According to PBEsol, the (11-20) facet of WPb2 intermetallic (P6222) (10.2 Å film) (remark: doubtful: it includes the strain energy of another functional's geometry) has a surface energy per unit area of -0.12 J/m^2. According to LDA, Sb substituting for Bi in IrInBi (F-43m) (1 in 8) has a lattice parameter a of 6.433 Å, a ⟨d_NN⟩ (dopant site, 4-fold coordination) of 2.704 Å and a volumetric strain based on volume per atom of -0.735 %. At the r²SCAN+D3(BJ) level, AlGa3N2P2 (Cm) shows a hole effective mass (harmonic mean over directions) of 0.458 m_0. At the PBE+D3(BJ) level, HfPtSe2Te2 (Pm) shows a lattice parameter a of 6.136 Å, a unit-cell parameter b of 3.824 Å, a c-axis lattice parameter of 6.251 Å, a ρ_calc of 8.907 g cm⁻³, a mean nearest-neighbor separation of 2.631 Å and a lattice angle β of the conventional cell of 90.57 degrees. At the rev-vdW-DF2 level, neutral interstitial W (W(i)) in MoSe2Te2W (P3m1) (under +2.25% of biaxial strain in the (0001) plane, 24-atom cell) (remark: doubtful) shows a net μ_spin per cell of 0.263 Bohr magnetons and a maximum site-projected spin moment of 0.168 Bohr magnetons. According to PBEsol, the (010) surface of Zr2SiGe (Pmn21) (14.0 Å film) has a density of states N(E) averaged over approximately E_F ± 0.2 eV of 0.509 states/eV per atom. According to PBEsol, the (110) surface of PrScAgZn (P4mm) (4.7 Å film) (remark: doubtful) has a density of states N(E) averaged over approximately E_F ± 0.2 eV of 2.316 states/eV per atom. At the PBE level, Sr2ZrTiO6 (I4/m) shows a computed widest DOS gap near the Fermi level E_F of 2.705 eV and a computed ε(lowest unoccupied) − ε(highest occupied) of 2.705 eV. At the PBEsol level, B substituting for C (BC) (site 6 of 8) in C2HfSi (P1) (1 in 16) shows a lattice parameter a of 3.310 Å, a unit-cell parameter b of 5.720 Å, a c-axis lattice parameter of 10.98 Å, a ⟨d_NN⟩ (dopant site, 4-fold coordination) of 2.189 Å and a volumetric strain based on volume per atom of -1.199 %. At the r2SCAN level, a thin film exposing the (110) face of indium arsenide (about 11 Å thick) shows an ionization potential (IP) of 5.09 eV. At the PBE+D3(BJ) level, P substituting for S (site 3 of 4) in HfSnS4 (P3m1) (25% P) shows a lattice parameter a of 3.568 Å, a c-axis lattice parameter of 11.90 Å, a ⟨d_NN⟩ (dopant site, 3-fold coordination) of 2.688 Å and a volumetric strain based on volume per atom of -1.656 %. According to LAK, BiSb3Se3Te3 (Pm) (remark: doubtful: the gap is so narrow that the bands may be inverted) has a m_e* of 0.21 m_0. According to HSE06@PBE, Cd4MgSTe4 (Cm) has a computed widest DOS gap near the Fermi level E_F of 1.565 eV and a computed ε(lowest unoccupied) − ε(highest occupied) of 1.565 eV. According to PBEsol, the (11-20) facet of InGa4P5 (indium gallium phosphide) (R3m) (3.9 Å film) has a surface energy per unit area of 0.64 J/m^2. According to PBE+D3(BJ), a freestanding sheet of CdI2-type hafnium disulfide (1 layer) has a hole effective mass (harmonic mean over directions) of 0.253 m_0. According to MACE-MPA-0 (machine-learned potential), Ti2PtNiSi2 (titanium platinum nickel silicide) (P21/m) has a mean atomic volume of 14.2 Å^3/atom. According to PET-MAD-S 1.6 (machine-learned potential), AlBNAs (Cm) has a lowest optical-branch frequency at the BZ center (negative for an imaginary mode) of 161.6 cm^-1. According to r2SCAN, Y substituting for La in RbLaS2 (R-3m) (1 in 7) has a substitution energy of 0.17 eV. According to r2SCAN, TaNbWP3 (tantalum niobium tungsten phosphide) (Amm2) has a mean atomic volume of 15.4 Å^3/atom. According to r2SCAN, the (001) surface of TiGe2O6 (C2) (11.6 Å film) (remark: doubtful: it includes the strain energy of another functional's geometry) has a surface energy per unit area of 0.84 J/m^2. According to PBE, a neutral Ni vacancy (VNi) in NiAs-type nickel(II) telluride (under +0.5% of biaxial strain in the (0001) plane, 32-atom cell) has a density of states N(E) averaged over approximately E_F ± 0.4 eV of 0.644 states/eV per atom. According to HSE06@PBE, O4Pt4S3Se (P3m1) has a computed band gap of 1.11 eV. According to LDA, the (11-20) facet of brizziite (sodium antimonate) (8.0 Å film) has a computed band gap of 1.89 eV. Experiment gives bulk NaSbO3 (ilmenite, R-3) a band gap of 3.6 eV. At the r²SCAN+rVV10 level, Al3AsGaPSb2 (Pm) (remark: doubtful: it includes the strain energy of another functional's geometry) shows a formation energy of -0.37 eV per atom.